Simulation summary

ZrReS4 (space group C2/m), sheet, 3 layers; LDA; average DOS within approximately ±0.2 eV of the Fermi level: 0.412 states/eV per atom